| compound | symmetry | theory | cell length a [angstrom] | unit-cell parameter c [angstrom] | crystal density [g cm⁻³] | mean nearest-neighbor separation [angstrom] |
|---|---|---|---|---|---|---|
| rhombohedral V4Mo3 | R-3m, no. 166 | r²SCAN | 4.295 | 18.68 | 8.205 | 2.624 |